Calculated properties

a-In–Ga–Zn–O with cation ratio In:Ga:Zn = 3:1:1, Zn atom (bonded to 4 O; to 5 O without the defect; 2.99 Å from the defect) at an O vacancy holding one H (charge -1; as H on metal; the missing O was bonded to 2 In and 2 Zn; nearest metals Zn at 1.9 Å, In at 2.2 Å, In at 2.3 Å, Zn at 2.3 Å and Zn at 3.0 Å)
functional: HSE06 on r2SCAN geometries
remark: such values missed their lab check; a learned potential made the glass; it may ionize in a larger cell; metals trap two of the electrons, and in HSE06 such forms are almost never as stable as charge +1
quadrupole coupling C_Q of ⁶⁷Zn: -18.6 MHz

2×1-reconstructed Si(100) surface with each dimer atom capped by a single hydrogen atom, reaction Si-H* + BEt3 → Si-BEt2* + C2H6 (ligand exchange on a hydrogen-ended surface), calculated in a cell of 1.18 square nanometers
functional: RPBE//r2SCAN+rVV10
remark: not checked against measurements
activation barrier (from the adsorbed state): 1.32 eV
transition-state energy (relative to the separated reactants): 1.73 eV
reverse barrier (from the adsorbed products): 1.51 eV
overall barrier (largest rise from any state to a later one, desorption included): 1.73 eV